Crystal & Case & Method & Remark & Bader charge of Si (ground state) [e] & Bader charge of Si (with the core hole, counting its charge) [e] & Range of the initial-state Si 2p3/2 shifts over the like atoms (highest less lowest) [eV] \\
\hline
non-crystalline SiO$_2$ carrying 4.1 fluorine atoms per nm² of surface & surface Si atom (bonded to F and 3 O; 1.6 Å below the surface's top heavy atom; one of 4 alike) & r²SCAN on r²SCAN+rVV10 geometries & one small patch, and a learned potential made the glass; the surface is metastable, as it has a lower form & 3.25 & 3.55 & 0.20 \\